Calculated properties

monoclinic La6Co2Sn in C2/m, No. 12 by DFT-r2SCAN => states at Fermi level with spin-orbit coupling 0.74 per eV per atom
orthorhombic ZrAuAl2 in Cmcm, No. 63 by DFT-r2SCAN => states at Fermi level with spin-orbit coupling 0.57 per eV per atom
ZrIr2Zn in Fm-3m by DFT-r2SCAN => states at Fermi level with spin-orbit coupling 0.08 per eV per atom, cohesive energy with spin-orbit coupling 5.67 eV/atom
triclinic MgPd7Au4 in P-1, No. 2 by DFT-r2SCAN => states at Fermi level with spin-orbit coupling 0.49 per eV per atom
orthorhombic Pd3Cu2Au3 in Pmmm, No. 47 by DFT-r2SCAN => states at Fermi level with spin-orbit coupling 0.37 per eV per atom
CaIn6Bi in Cmmm by DFT-r2SCAN => states at Fermi level with spin-orbit coupling 0.50 per eV per atom
tetragonal Mg2TiSn in P4/mmm, No. 123 by DFT-r2SCAN => states at Fermi level with spin-orbit coupling 0.27 per eV per atom
GaNpO in Pmmn by DFT-r2SCAN => states at Fermi level with spin-orbit coupling 0.54 per eV per atom
hexagonal Mg3RhIr2In3 in P-62m, No. 189 by DFT-r2SCAN => states at Fermi level with spin-orbit coupling 0.39 per eV per atom
tetragonal WPt2Zn in P4/mmm, No. 123 by DFT-r2SCAN => states at Fermi level with spin-orbit coupling 0.46 per eV per atom, cohesive energy with spin-orbit coupling 5.23 eV/atom
orthorhombic Y2Ir3Pd2B4 in Fmmm, No. 69 by DFT-r2SCAN => states at Fermi level with spin-orbit coupling 0.40 per eV per atom
orthorhombic Hf3Pd4Zn4 in Immm, No. 71 by DFT-r2SCAN => states at Fermi level with spin-orbit coupling 0.60 per eV per atom